DFT results

Within r2SCAN+rVV10, a free-standing (101) film of 3 cation layers cut from non-polar orthorhombic (Pbcn) Hf0.5Zr0.5O2 (indexed on a 4.9 × 5.7 × 5.2 Å cell, Hf and Zr in alternate planes, bare) (remark: not checked against measurements; the film left that phase as it relaxed, and what it became depends on the search) is found to have an excess energy per surface area (mean of both faces, relative to the crystal) of 1.506 J/m², an energy relative to the bulk monoclinic (P21/c) phase of 1413.8 meV per cation and a magnitude of the difference between its faces' vacuum levels of 0.03 eV.

a Pca2_1 ZrO₂ (111) slab in vacuum (2 cation layers) ([001] polar axis, adsorbate-free, equilibrium in-plane lattice, areas and face polarity taken before relaxation) was studied in r2SCAN+rVV10 (remark: not checked against measurements; the film left that phase as it relaxed, and what it became depends on the search), where its excess energy per surface area (mean of both faces, relative to the crystal) equals 1.084 J/m², its energy relative to the bulk monoclinic (P21/c) phase equals 808.8 meV per cation and its vacuum level at the polarization's positive face minus that at its negative face equals -0.35 eV.

Within PBEsol on r2SCAN+rVV10 geometries, an isolated slab with 5 metal-atom layers built from bulk non-polar Pbcn HfO₂ in the (111) orientation (orientation given for a 4.9 × 5.7 × 5.2 Å bulk cell, uncapped film at its equilibrium in-plane lattice constants, areas referred to the as-cut film) (remark: not checked against measurements; the film left that phase as it relaxed, and what it became depends on the search) is found to have an excess energy per surface area (mean of both faces, relative to the crystal) of 0.917 J/m², an energy relative to the bulk monoclinic (P21/c) phase of 408.4 meV per cation and a magnitude of the difference between its faces' vacuum levels of 0.01 eV.

a free-standing (0001) film of 2 cation layers cut from wurtzite (P63mc) GaN (2×2 cell, with 1 × (N³⁻ added on the positive face and N³⁻ taken off on the negative face) per 35 Å² cell, faces named by its polarization as cut) was studied in r2SCAN on r2SCAN+rVV10 geometries (remark: not checked against measurements; the film left that phase as it relaxed, and what it became depends on the search; the phase may yet survive in DFT), where its excess energy per surface area (mean of both faces, relative to the crystal) equals 2.359 J/m², its energy relative to the bulk wurtzite (P63mc) phase equals 1293.2 meV per cation and its vacuum level at the polarization's positive face minus that at its negative face equals -0.43 eV.